Simulation summary

compound, symmetry, system, functional, result, measured
AuPt2Zn3, P4/mmm, -, GGA-PBEsol, a-axis lattice constant 2.839 Å; cell length c 10.75 Å; crystallographic density Dx 15.01 g/cm3; average nearest-neighbour interatomic distance 2.663 Å, -
CdI2-type silicon disulfide, -, uniaxially strained by +1% along [11-20], HSE06+D3, a-axis lattice constant 3.261 Å; cell length c 5.960 Å; crystallographic density Dx 2.774 g/cm3; average nearest-neighbour interatomic distance 2.281 Å; shortest bond length from S to its first coordination sphere 2.281 Å; longest S bond length in the first coordination shell 2.298 Å, "unstrained SiS2 (orthorhombic, Ibam): density = 2.04 g/cm³"
MnPtCu2, I4/mmm, -, r²SCAN, a-axis lattice constant 3.740 Å; cell length c 7.574 Å; crystallographic density Dx 11.82 g/cm3; average nearest-neighbour interatomic distance 2.644 Å; shortest bond length from Cu to its first coordination sphere 2.644 Å; longest Cu bond length in the first coordination shell 2.661 Å, -
ordered In0.25Ga0.75N, Pmm2, -, r²SCAN, a-axis lattice constant 3.256 Å; b-axis lattice constant 6.553 Å; cell length c 4.622 Å; crystallographic density Dx 6.398 g/cm3; average nearest-neighbour interatomic distance 1.972 Å, -